Task: estimate the r2SCAN+U result for CaNi2(BO3)2 (space group Pnnm, no. 58).
Answer: volume per atom 10 A^3/atom

Task: estimate the r2SCAN+U result for CaFe2O4 (space group Pna21).
Answer: highest magnetic moment on any atom 3.70 μ_B, spontaneous magnetization 0.00 T and energy change from FM to the most stable non-FM ordering -287 meV per magnetic atom
In experiments on CaFe2O4 (Pnma), the ordered moment is 4 μB (for Fe, 4.2 K).

Task: estimate the rev-vdW-DF2 result for Pt5S4I2 (space group Immm, no. 71).
Answer: total magnetic moment per atom 0.0 μ_B/atom

Task: estimate the DFT (r2SCAN) result for Gd2LuScS6 (space group P21/c).
Answer: volume per atom 22 A^3/atom

Q: What does r2SCAN+U give for NiCl2 (space group Pnnm, no. 58)?
A: The computed band-gap energy is 2.8 eV.
In the lab, NiCl2 (phase not stated) shows a band gap of 4.7 eV (charge-transfer gap).

Task: estimate the r2SCAN+rVV10 result for Rb2AgInCl6 double perovskite.
Answer: ρ 3.65 g/cc, decomposition energy (negative if stable) 1 meV atom⁻¹ and cohesive energy E_c 3.23 eV per atom

Task: estimate the r2SCAN+rVV10 result for KTl2TaTe4 (space group I-42m, no. 121).
Answer: ΔH_f -0.6 eV per atom

Task: estimate the r2SCAN+rVV10 result for CuPt-ordered GaAs0.5P0.5.
Answer: ΔH_f -0.5 eV per atom

Q: What does TASK give for AcHfF7 (space group P21/m)?
A: The computed offset of the lowest direct gap above the band gap from the TASK meta-GGA is 0.09 eV.

Q: What does r2SCAN+rVV10 give for Hg3B4O8 (space group P-1)?
A: The volume per atom is 13 A^3/atom.

Q: What does DFT (r2SCAN) give for PbCdF4 (space group P4/mmm, no. 123)?
A: The elastic shear modulus is 26 GPa and the Young's modulus E is 72 GPa.

Task: estimate the hybrid DFT (HSE06) result for Tl2HfSe3 (space group P2_1/m, no. 11).
Answer: computed E_g^dir 1.10 eV

Q: What does DFT (PBE) give for VFeRu2 (space group Fm-3m)?
A: The highest magnetic moment on any atom is 3.05 μ_B, the spontaneous magnetization is 0.96 T, the abs(P(E_F)) is 2 % and the energy change from FM to the most stable non-FM ordering is 9.9 meV per magnetic atom.

Task: estimate the r2SCAN+U result for Na7Mn2Cl9F2 (space group Immm, no. 71).
Answer: total magnetic moment per atom 0.0 μ_B/atom

Q: What does DFT (r2SCAN) give for AgMn2FeSe4 (space group I-42m)?
A: The ΔH_f is -0.6 eV per atom.

Task: estimate the r2SCAN+D3 result for OsC3O3I3 (space group P-1, no. 2).
Answer: lattice energy U_L 233.8 kJ mol⁻¹

Q: What does r2SCAN+rVV10 give for AgYS2 (space group R-3m) (no spin)?
A: The elastic shear modulus is 20 GPa and the Young's modulus E is 54 GPa.

Task: estimate the DFT (r2SCAN) result for Cs2NaLiSe4 (space group I-42m, no. 121).
Answer: ΔH_f -1.0 eV per atom

Q: What does DFT (r2SCAN) give for Co3H (space group P6_322, no. 182)?
A: The highest magnetic moment on any atom is 1.72 μ_B, the spontaneous magnetization is 1.74 T, the abs(P(E_F)) is 65 % and the energy change from FM to the most stable non-FM ordering is 139.1 meV per magnetic atom.

Q: What does DFT (PBE) give for TaWC (space group P4/mmm)?
A: The ρ is 16.09 g/cc, the decomposition energy (negative if stable) is 31 meV atom⁻¹, the cohesive energy E_c is 8.51 eV per atom and the total DOS at the Fermi energy is 0.36 per eV per atom.

Task: estimate the DFT (r2SCAN) result for KCuFe2S4 (space group I-4m2, no. 119).
Answer: highest magnetic moment on any atom 3.39 μ_B, spontaneous magnetization 0.00 T and energy change from FM to the most stable non-FM ordering -426 meV per magnetic atom

Q: What does r2SCAN+U give for Tl2CoVCl6 (space group Fm-3m, no. 225)?
A: The total magnetic moment per atom is 0.6 μ_B/atom.

Task: estimate the DFT (r2SCAN) result for LaNi5 (space group F-43m).
Answer: ΔH_f 0.0 eV per atom
In experiments on LaNi5 (P6/mmm), the formation enthalpy is -159 kJ/mol, or -0.275 eV/atom (298 K, aluminium solution calorimetry).

Q: What does DFT (r2SCAN) give for ZrTi2BC2 (space group Cmcm, no. 63)?
A: The computed band-gap energy is 0.0 eV.